Simulation summary

Crystal, Space group, Case, Functional, Remark, Result
CNb, "Fm-3m, No. 225", W at an interstitial site, PBEsol on r2SCAN geometries, not checked against measurements; the ideal crystal is unstable in this method, impurity formation energy of W with μ_W = E_bulk(W) 10.41 eV
an extra Rh atom in amorphous SiO2, -, "charge +2, Fermi level at mid-gap, mean over cells' lowest sites", r2SCAN+rVV10 on r2SCAN geometries, not checked against measurements; a learned potential made the glass, solution energy with bulk rhodium as the reference state 6.03 eV; E_sol vs. isolated Rh atom 0.24 eV
PSG with a cation fraction P/(P + Si) of 1/9 (model Si32P4O74), -, "one CH4 molecule, lowest-energy solute site in one amorphous cell, centred 3.19 Å from the nearest atom of the solute-free host, minimum solute–host separation r(H–O) = 2.63 Å", rev-vdW-DF2 on r2SCAN+rVV10 geometries, not checked against measurements; the glass is a bond-switching model, "binding energy of the dissolved species in the host (free gas as zero, negative if bound) -0.32 eV"
extra Ga atom in phosphosilicate glass with one P to eight Si, -, "q = +1 e, Fermi level in mid-gap, arithmetic mean over the global-minimum sites of the cells", r2SCAN+rVV10 on r2SCAN geometries, not checked against measurements; the glass is a bond-switching model, solution energy with bulk gallium as the reference state 0.48 eV; E_sol vs. isolated Ga atom -2.55 eV
hydrogenated amorphous silicon nitride (SiN:H) with 20% H (modelled as Si44N62H26), -, "one H2O molecule, at one cell's lowest site, centred 2.12 Å from the nearest atom of the undisturbed glass, closest contact H to N 1.88 Å", rev-vdW-DF2 on r2SCAN+rVV10 geometries, "not checked against measurements; the glass is a bond-switching model; for the intact gas, which may also react with the glass", "binding energy of the dissolved species in the host (free gas as zero, negative if bound) -0.32 eV"
glassy SiO2 of low density, -, "one Cl2 molecule, lowest-energy solute site in one amorphous cell, centred 3.13 Å from the nearest atom of the solute-free host, minimum solute–host separation r(Cl–O) = 3.14 Å", PBE0-D3(BJ) on r2SCAN+rVV10 geometries, not checked against measurements; the glass is a bond-switching model, "binding energy of the dissolved species in the host (free gas as zero, negative if bound) -0.52 eV"
excess Cu atom in non-crystalline W2N, -, "largest interstitial voids as initial sites, relaxed, arithmetic mean over sites", RPBE on r2SCAN geometries, not checked against measurements; a learned potential made the glass; the glass settled further at some sites, solution energy with bulk copper as the reference state 0.98 eV
Si4O5N2 glass, -, "one NH3 molecule, lowest-energy solute site in one amorphous cell, centred 2.17 Å from the nearest atom of the solute-free host, minimum solute–host separation r(N–Si) = 1.98 Å", rev-vdW-DF2 on r2SCAN+rVV10 geometries, not checked against measurements; a learned potential made the glass, "binding energy of the dissolved species in the host (free gas as zero, negative if bound) -1.06 eV"
IrAl, Pm-3m, "N trapped at a vacancy of Al, N next to 3 Al and 2 Ir, including the vacancy's formation, N taken from N2 gas, removed Al referred to the pure element", r2SCAN meta-GGA, "not checked against measurements; the real crystal is probably full of vacancies, unlike this ideal one", energy of solution ΔE_sol (ZPE not included) 4.59 eV; heat of solution with zero-point correction 4.63 eV
NZr, "Fm-3m, No. 225", "one Cl atom captured by the Zr monovacancy, Cl coordination: 6 N + 4 Zr, vacancy E_f included, Cl ref.: HCl with H2 evolved, Zr ref.: pure element", PBEsol on rescaled r2SCAN geometries, not checked against measurements, energy of solution ΔE_sol (ZPE not included) 7.26 eV; solution energy including r2SCAN zero-point energy 7.27 eV
amorphous SiBCN with 8% H and one added Ru atom, -, "q = +1 e, Fermi level in mid-gap, arithmetic mean over the global-minimum sites of the cells", DD-PBE0 on r2SCAN geometries, not checked against measurements; the glass is a bond-switching model; the guest binds to a flaw of the glass in some cells; charge or spin leaves the guest in some cells; the glass settled further in some cells, E_sol vs. isolated Ru atom -4.35 eV
AlNi, "Pm-3m, No. 221", "one S atom captured by the Ni monovacancy, S coordination: 8 Al + 6 Ni, vacancy E_f included, S ref.: H2S with H2 evolved, Ni ref.: pure element", RPBE on rescaled r2SCAN geometries, not checked against measurements, energy of solution ΔE_sol (ZPE not included) 2.80 eV; solution energy including r2SCAN zero-point energy 2.70 eV
amorphous HfO2, -, "one H2 molecule, at one cell's lowest site, centred 2.41 Å from the nearest atom of the undisturbed glass, closest contact H to O 2.20 Å", PBE0-D3(BJ) on r2SCAN+rVV10 geometries, "not checked against measurements; a learned potential made the glass; for the intact gas, which may also react with the glass", "binding energy of the dissolved species in the host (free gas as zero, negative if bound) -0.08 eV"
NiSi, "Pnma, No. 62", "Ag dopant on a Ni site, chemical potentials bounded by the elemental phases or spontaneous vacancy formation, competing compounds not considered", r2SCAN meta-GGA, not checked against measurements, dissolution energy of Ag from bulk Ag (Ni-rich) 2.62 eV; dissolution energy of Ag from bulk Ag (Si-rich) 1.68 eV
Cu, "Fm-3m, No. 225", "C at an interstitial site, most favorable C site, 6-fold coordinated by Cu, μ_C = μ(diamond)", r2SCAN+rVV10 on rescaled r2SCAN geometries, the same calculation in r2SCAN missed its lab check on heats of solution, energy of solution ΔE_sol (ZPE not included) 2.66 eV
excess Ru atom in non-crystalline Ta3N5, -, "q = +2 e, Fermi level in mid-gap, arithmetic mean over the global-minimum sites of the cells", HSE06 on r2SCAN geometries, not checked against measurements; a learned potential made the glass; the glass settled further in some cells, E_sol vs. isolated Ru atom -6.45 eV
AlRu, "Pm-3m, No. 221", "Ti dopant on a Ru site, chemical potentials bounded by the elemental phases or spontaneous vacancy formation, competing compounds not considered", r2SCAN meta-GGA, not checked against measurements, dissolution energy of Ti from bulk Ti (Ru-rich) -0.04 eV; dissolution energy of Ti from bulk Ti (Al-rich) -1.46 eV
Si2Ti, "Fddd, No. 70", Ni at an interstitial site, optB86b-vdW on r2SCAN geometries, not checked against measurements, impurity formation energy of Ni with μ_Ni = E_bulk(Ni) 0.47 eV
"a-C:H (36 at.% H, C96H54)", -, "one Ne atom, lowest-energy solute site in one amorphous cell, centred 2.61 Å from the nearest atom of the solute-free host, minimum solute–host separation r(Ne–H) = 2.61 Å", r2SCAN on r2SCAN+rVV10 geometries, not checked against measurements; the glass is a bond-switching model, "binding energy of the dissolved species in the host (free gas as zero, negative if bound) -0.06 eV"
CuAl2, I4/mcm, "Mo on Cu's site, rich limits set by the pure elements or spontaneous vacancies, ignoring other compounds", r2SCAN meta-GGA, not checked against measurements, dissolution energy of Mo from bulk Mo (Cu-rich) 1.36 eV; dissolution energy of Mo from bulk Mo (Al-rich) 0.88 eV
N3Ta4, "I4/mmm, No. 139", "Cu dopant on a Ta site, ordered alloy, lowest of the nonequivalent lattice sites", r2SCAN meta-GGA, not checked against measurements, "E_sol(Cu), μ_Cu = E_bulk(Cu), μ_Ta = E_bulk(Ta) 1.61 eV"
Al2SiO5 glass, -, "one Ar atom, lowest-energy solute site in one amorphous cell, centred 2.91 Å from the nearest atom of the solute-free host, minimum solute–host separation r(Ar–O) = 3.00 Å", rev-vdW-DF2 on r2SCAN+rVV10 geometries, not checked against measurements; a learned potential made the glass; bonds of the glass change, "binding energy of the dissolved species in the host (free gas as zero, negative if bound) -0.15 eV"
CNTi2, "I4_1/amd, No. 141", "Co dopant on a Ti site, ordered alloy", RPBE on r2SCAN geometries, not checked against measurements, "E_sol(Co), μ_Co = E_bulk(Co), μ_Ti = E_bulk(Ti) 4.27 eV"
amorphous SiOCN with 11% H (modelled as Si40O40N18C10H14), -, "one He atom, at one cell's lowest site, centred 2.85 Å from the nearest atom of the undisturbed glass, closest contact He to H 2.84 Å", rev-vdW-DF2 on r2SCAN+rVV10 geometries, not checked against measurements; the glass is a bond-switching model, "binding energy of the dissolved species in the host (free gas as zero, negative if bound) -0.06 eV"